DD-r2SCAN gives a Ga-vacancy complex in Si (in its lowest form at each charge) a lowest principal value of the elastic dipole (positive if it expands the crystal) (charge +1, Fermi level at the valence band top) of -2.7 eV, a middle principal value of the elastic dipole (positive if it expands the crystal) (charge +1, Fermi level at the valence band top) of -2.7 eV and a highest principal value of the elastic dipole (positive if it expands the crystal) (charge +1, Fermi level at the valence band top) of -1.2 eV.

RPBE on r2SCAN geometries gives vacancy-assisted Pt migration in Al₂Cu (I4/mcm, No. 140) (starting from Pt on Al's site and a vacancy of Al, whose lowest pair has Pt moved to Cu's site) (remark: the same calculation in r2SCAN missed its lab check) an activation energy of diffusion at a fixed vacancy concentration of 0.46 eV.

HSE06 on r2SCAN geometries predicts that a Ga atom (bonded to 5 O; 3.14 Å from the defect) at interstitial H (charge -1; as H on metal; nearest metals In at 1.8 Å, In at 2.3 Å, Ga at 2.4 Å, Ga at 2.7 Å and Ga at 3.1 Å) in amorphous 1:3:2 indium-gallium-zinc oxide (remark: such values missed their lab check; a learned potential made the glass; usually not the lowest form at this charge; includes a lasting rearrangement of the glass) has a quadrupole coupling C_Q of ⁷¹Ga of -23.2 MHz.

optB88-vdW//rev-vdW-DF2 predicts that NiCl₂* → NiCl* + Cl* on the Ni-terminated δ-Ni₂Si(100) surface (b < a < c setting) with 13.4 Si/nm² preadsorbed (1.05 nm² cell) (remark: the same calculation in rev-vdW-DF2 missed its lab check on clean surfaces' barriers; the surface itself rearranges; the saddle is mainly another motion than the bond's breaking) has a reverse activation barrier from the separately adsorbed products of 0.74 eV.